Computed values

With SevenNet-l3i5+D3(BJ) (machine-learned potential), we obtain for orthorhombic Al₂GaSb₃ (Imm2, orthorhombic) an enthalpy of formation of -0.09 eV per atom.

With LAK, we obtain for hexagonal Pb₆S₅Se (P-6m2, hexagonal) (remark: doubtful: it includes the strain energy of another functional's geometry) an enthalpy of formation of -0.68 eV per atom.

With DFT-LDA, we obtain for Ruddlesden-Popper PbBa₂O₄ (remark: doubtful: it includes the strain energy of another functional's geometry) an enthalpy of formation of -2.39 eV per atom.

Calculations on monoclinic ordered Hf₀.₄Zr₀.₆N (C2/m, monoclinic) with PET-OMat-S (machine-learned potential) yield an enthalpy of formation of -1.82 eV per atom.

With DFT (PBE), we obtain for rhombohedral ordered K₀.₅Li₀.₅Ta₀.₅Nb₀.₅O₃ (R3, rhombohedral) an enthalpy of formation of -2.60 eV per atom.

Calculations on alpha-quartz SiO₂ with PBE+D3(BJ) yield an enthalpy of formation of -2.69 eV per atom. Experiment gives it a formation enthalpy of -910.7 kJ/mol (alpha quartz, single crystal, 298.15 K).

With DFT (PBE), we obtain for hexagonal AlRhV (P-62m, hexagonal) an enthalpy of formation of -0.52 eV per atom.

With DFT (PBE), we obtain for cubic InNiLi₂ (P-43m, cubic) an enthalpy of formation of -0.15 eV per atom.

With DFT-LDA, we obtain for a nanosheet of HfSn₂Te₄Se₂ (remark: doubtful: it includes the strain energy of another functional's geometry) an enthalpy of formation of -0.32 eV per atom.

Calculations on Ca3CdF8 (Pm-3m) with PET-MAD-S 1.6 (machine-learned potential) yield an enthalpy of formation of -3.83 eV per atom.

With PET-OMat-S (machine-learned potential), we obtain for monoclinic Ni₂TaTiSi₄ (P2/m, monoclinic) an enthalpy of formation of -0.43 eV per atom.

With PW91, we obtain for trigonal ordered W₀.₅Mo₀.₅S₀.₇₅Se₁.₂₅ (P3m1, trigonal) (remark: doubtful: it includes the strain energy of another functional's geometry) an enthalpy of formation of -0.70 eV per atom.